Cl⁻ formation from gaseous CoCl₂Br by electron-induced ion-pair dissociation, leaving CoClBr⁺ by r2SCAN-D4//ωB97X-D3(BJ) (remark: not checked against measurements) => thermochemical threshold at 0 K 8.73 eV
EI fragmentation GaF₂(NH₂) + e⁻ → [NH₂]⁺ + GaF₂ + 2e⁻ (gas phase) by CCSD(T)//ωB97X-D3(BJ) (remark: not checked against measurements) => thermochemical threshold at 0 K 14.94 eV